Computed values

| Crystal | Case | Functional | Remark | ¹⁷O NMR quadrupolar coupling parameter C_Q [MHz] |
|---|---|---|---|---|
| amorphous InGaZnO4 | O atom (bonded to 1 In, 1 Ga and 2 Zn; 3.12 Å from the defect) at an O vacancy holding one H (charge +1; as H on metal; the missing O was bonded to 3 In; nearest metals In at 2.0 Å, In at 2.1 Å, In at 2.3 Å, Zn at 3.1 Å and In at 3.1 Å) | HSE06 on r²SCAN geometries | such values missed their lab check; a learned potential made the glass | 2.35 |
| a-InGaO (In:Ga = 3:1) | O atom (bonded to 4 In at 2.03 to 2.19 Å), quenched sample no. 2, free of defects | r²SCAN with semicore states | such values missed their lab check; a learned potential made the glass | 1.92 |
| a-In–Ga–Zn–O with cation ratio In:Ga:Zn = 3:1:2 | O atom (bonded to 2 In, 1 Ga and 1 Zn; 2.99 Å from the defect) at an O vacancy holding one H (charge -1; as H on metal; the missing O was bonded to 2 In and 1 Ga; nearest metals In at 2.0 Å, In at 2.3 Å, Ga at 2.4 Å, Ga at 3.0 Å and Zn at 3.5 Å) | LAK on r²SCAN geometries | such values missed their lab check; a learned potential made the glass; metals trap two of the electrons, and in HSE06 such forms are almost never as stable as charge +1 | 3.18 |